First-principles data

1. amorphous multicomponent oxide with In, Ga and Zn cations in a mole ratio of 5:1:3, O atom (neighbours Ga at 1.82 Å (which has 4 O), Zn at 1.99 Å (4 O), In at 2.10 Å (5 O); 2.57 Å from the defect) at an O vacancy (charge +2; the missing O was bonded to 2 In and 1 Ga; nearest metals In at 1.4 Å, In at 2.5 Å, Zn at 2.9 Å, Ga at 3.0 Å and Zn at 3.3 Å): LAK ΔSCF on r2SCAN geometries (remark: not checked against measurements; a learned potential made the glass; includes a lasting rearrangement of the glass; without the cell's charged background, about 0.2 eV higher per unit of positive charge) O 1s chemical shift in binding energy, referenced to the average of all O sites in the defect-free film 0.19 eV
2. interstitial O in the subsurface of Sc-terminated ScSi(010), axes c < a < b, the most weakly bound atom of an adsorbed layer of 5.2 O atoms/nm² (3 per cell), with the others left on the surface, most stable site 2.15 to 4.3 Å deep: RPBE on rescaled rev-vdW-DF2 geometries (remark: the same calculation in rev-vdW-DF2 missed its lab check on pure metals; metastable, as a structure with a displaced host atom lies lower) energy difference ΔE with respect to O at the surface adsorption site 0.74 eV
3. non-crystalline Ga-Zn oxide of metal composition Ga:Zn = 2:1, O atom (neighbours Ga at 1.85 Å (which has 4 O), Ga at 1.86 Å (4 O), Ga at 1.93 Å (3 O); 3.13 Å from the defect) at an O vacancy (charge 0; the missing O was bonded to 3 Ga; nearest metals Ga at 1.4 Å, Ga at 1.6 Å, Ga at 2.3 Å, Ga at 3.4 Å and Zn at 3.4 Å), 1 eV smearing, energy calibration from the experimental ZnO peak position: LAK with a full core hole on r2SCAN geometries (remark: not checked against measurements; a learned potential made the glass) cross section at the 1st of 3 maxima in the O K-edge NEXAFS spectrum 1.19 Mb, absolute height of the 2nd of 3 peaks in the oxygen K-edge absorption spectrum 1.01 Mb, O K-edge absorption cross section at the 3rd of 3 peaks 0.40 Mb
4. zinc blende SiGe, Ga_Si-Hᵢ, an ordered alloy, charge -1, spin 1/2, about Cs symmetry, nucleus: Ga with 4 Ge at 2.40 to 2.41 Å, part of the defect, 4.36 Å from the atom with the most spin: PBEsol on HSE06 geometries (remark: this charge is never the stable one; probably depends on the cell's size) net unpaired spin inside the atomic Voronoi polyhedron 0.007 electrons
5. partially F-substituted H–Si(111), one H per top Si atom before 5.2 H→F exchanges per nm², one impact of a neutral 50 eV Ar atom, incident along the surface normal, aim point 0.1 Å from the topmost Si, trajectory 0.10 Å from H (1.5 Å above the top) and 0.10 Å from a top Si, T = 0 K: RPBE on r2SCAN geometries (remark: not checked against measurements; one trajectory, not a mean) net impact-induced energy change after slab relaxation, counting departed species at rest and taking the unimpacted slab plus free projectile as zero 8.99 eV
6. orthorhombic HfO₂ (Pca2₁), F_O-N_O, charge +1, spin 1/2, on the O site with 3 Hf at a mean 2.10 Å and the O site with 3 Hf at a mean 2.10 Å, about C1 symmetry, nucleus: Hf with 1 N at 2.10 Å and 6 O at 2.13 to 2.22 Å, 2.1 Å from the atom with the most spin: DD-PBE0 on HSE06 geometries (remark: the electron may be partly the host's own; the isotropic part lacks core polarization) A_iso(¹⁷⁷Hf) -23.9 MHz, ¹⁷⁷Hf anisotropic hyperfine parameter b (A∥ = a + 2b) 0.66 MHz
7. α-cristobalite SiO₂(101) surface with 4.9 single silanol groups per nm², loss peak (mostly the Si-O stretch of O bonded to Ge and Si; the higher in wavenumber of 2 such) in the infrared difference spectrum (after less before, reacting groups only, field normal to the surface, 20 cm-1 line width) of the step Ge-O-H* + HfCl4 → Ge-O-HfCl3* + HCl (earlier: GeCl4 binds at O-H and loses Cl as HCl, then H2O replaces the grafted group's Cl with OH, releasing HCl (three times)), supercell cross-section 1.6 nm²: r2SCAN+rVV10 (remark: not checked against measurements; the product may have lower forms) integrated IR intensity of a single line as high as the loss peak, per cell 280 km/mol
8. α-Al₂O₃ (R3̄c), F_O-F_O, charge -1, spin 1/2, about C1 symmetry, nucleus: Al with 5 O at 1.89 to 2.07 Å, 2.61 Å from the atom with the most spin: DD-PBE0 on HSE06 geometries (remark: this charge is never the stable one) ²⁷Al CQ -8.61 MHz, net unpaired spin inside the atomic Voronoi polyhedron 0.189 electrons
9. bare Rh(111), band of the torsion of CH3 bonded to three Rh (one mode per cell) at the reacting site after the step InMe3 → InMe2* + Me*, 1.0 nm² cell: rev-vdW-DF2 (remark: such values missed their lab check in r2SCAN+rVV10; the product may have lower forms) band position (harmonic approximation) 415 1/cm
10. Sr-doped t-ZrO₂ (P42/nmc) with 3.12% cation substitution, 1.56% charge-compensating and 3.12% uncompensated O vacancies per O site, unstressed, disorder represented by a single Zr₃₁SrO₆₁ quasirandom cell: r2SCAN+rVV10 V/N_cation 33.67 Å³
11. cubic OsSi (Pm3̄m), freestanding 0.73-nm-thick (100)-oriented thin film, conduction along [011] at 300 K, 5 layers of atoms, each face ending in silicon: RPBE on rescaled r2SCAN geometries (remark: not checked against measurements; a lower magnetic state may have been missed; functionals differ widely on its moments) conductance per unit width in the ballistic limit (Fermi energy shifted by -0.2 eV) 9.64 G₀/nm, conductance per unit width in the ballistic limit (Fermi energy shifted by -0.1 eV) 9.62 G₀/nm, conductance per unit width in the ballistic limit (Fermi energy shifted by +0.1 eV) 7.21 G₀/nm, conductance per unit width in the ballistic limit (Fermi energy shifted by +0.2 eV) 7.20 G₀/nm
12. bare Ta(110) surface, surface Ta atom (bonded to 10 Ta, and to Cl of the adsorbate; level with the adsorbate-free surface's top heavy atom; one of 2 alike) beside the adsorbed product of the step AlCl3 → AlCl2* + Cl*, adsorbed at a surface density of 0.81 × 10¹⁴ per cm²: r2SCAN ΔSCF on r2SCAN+rVV10 geometries (remark: its lab check passed, but had no case like this; the product may have lower forms) BE(Ta 4f7/2) relative to the Fermi edge with single-line experimental calibration 22.09 eV, Ta 4f7/2 chemical shift referenced to the substrate's own Ta 4f7/2 line 0.52 eV, initial-state term of ΔEB(Ta 4f7/2) relative to the substrate line 0.63 eV, ΔBE_final(Ta 4f7/2) vs. substrate peak -0.11 eV